Simulation summary

Q: What does PBEsol ΔSCF on r²SCAN geometries give for a H–H defect pair (H_i–H_i) in C-type Y2O3 (charge 0, atom: Y with 6 O at 2.23 to 2.36 Å and 1 H at 2.36 Å, 2.4 Å from the defect) (remark: such values missed their lab check, which had only other elements)?
A: The yttrium 3d core-electron binding energy minus its value at the same site in the defect-free lattice is 0.09 eV and the Y 3d XPS chemical shift vs. the mean of all yttrium sites in the defect-free crystal is 0.07 eV.

Q: What does HSE06 ΔSCF give for a Y atom (bonded to 5 O at 2.14 to 2.32 Å; 2.1 Å into the amorphous Y2O3 from the interface) in a stack of amorphous SiO2 with an amorphous Y2O3 overlayer (remark: atoms' shifts narrowly missed their lab check; one small model of the interface)?
A: The Y 3d core-electron binding energy shift (ΔCEBE), with the a-Y2O3 interior average set to zero is 0.52 eV.